{"compound": "NbSCl", "space_group": "R3m", "method": "r2SCAN+rVV10", "calculated density [g/cc]": 4.57, "energy above the convex hull of competing phases [meV atom⁻¹]": 57, "cohesive energy of the solid [eV atom⁻¹]": 5.18}
{"compound": "ScMn6Ge4Sb2", "space_group": "#191", "method": "r2SCAN", "maximum local magnetic moment [μ_B]": 3.03, "spontaneous magnetization [T]": 0.00, "abs(P(EF)) [%]": 0.0, "ferromagnetic stabilization energy relative to the lowest competing magnetic order [meV per magnetic atom]": -32}
{"compound": "NbSeBr", "space_group": "#160", "method": "r2SCAN+rVV10", "calculated density [g/cc]": 5.89, "energy above the convex hull of competing phases [meV atom⁻¹]": 9, "cohesive energy of the solid [eV atom⁻¹]": 4.75}
{"compound": "Li3N", "space_group": "P6/mmm", "method": "r2SCAN", "calculated density [g/cc]": 1.33, "energy above the convex hull of competing phases [meV atom⁻¹]": -252, "cohesive energy of the solid [eV atom⁻¹]": 2.83, "experimental value": "density 1.27 g/cm³ (hexagonal, 298 K)"}
{"compound": "BaPb2F6", "space_group": "#189", "method": "HSEsol", "computed lowest direct bandgap [eV]": 4.61, "computed Eg^SOC [eV]": 3.98, "calculated density [g/cc]": 7.72, "energy above the convex hull of competing phases [meV atom⁻¹]": 41}
{"compound": "LiBaBiS3", "space_group": "#63", "method": "PBE", "heat of formation [eV atom⁻¹]": -1.24}
{"compound": "Ag7O8", "space_group": "#225", "method": "r2SCAN", "volume per atom [Å³ per atom]": 16.0}
{"compound": "Si2(NH3)NH3Cl10", "space_group": "#1", "method": "r2SCAN+D4", "net spin moment [μB per atom]": 0.00}
{"compound": "CsCO2F", "space_group": "#8", "method": "PBE0", "volume per atom [Å³ per atom]": 21.8}
{"compound": "LiCaBN2", "space_group": "P4/nmm", "method": "r2SCAN", "net spin moment [μB per atom]": 0.00}
{"compound": "K3Cu8S6", "space_group": "C2/m", "method": "r2SCAN", "calculated density [g/cc]": 4.36, "energy above the convex hull of competing phases [meV atom⁻¹]": 16, "cohesive energy of the solid [eV atom⁻¹]": 3.64, "density of states at the Fermi level [per eV per atom]": 0.34, "experimental value": "density 4.24 g/cm³ (monoclinic, X-ray density)"}
{"compound": "NiO", "space_group": "Fm-3m", "system": "transition: Néel", "method": "r2SCAN linear response, mean field", "mean-field Néel temperature T_N from linear-response theory [K]": 575}